First-principles data

According to DFT (r2SCAN), a Ga atom (bonded to 4 O; 3.87 Å from the defect) at an O vacancy holding two H (charge +2; as one H on metal and a hydroxyl; the missing O was bonded to 1 In, 1 Ga and 2 Zn; nearest metals Ga at 1.8 Å, In at 2.1 Å, Zn at 2.4 Å, Zn at 2.5 Å and In at 3.5 Å) in amorphous InGaZnO₄ quenched at 270 K/ps (remark: not checked against measurements; a learned potential made the glass; without the cell's charged background, about 0.2 eV higher per unit of positive charge; with the core hole its sign may differ) has a Ga 1s binding energy shift without final-state effects, relative to the Ga average in the defect-free film of 0.07 eV and a Ga 1s binding energy shift without final-state effects, relative to the same atom in the absence of the defect of 0.04 eV.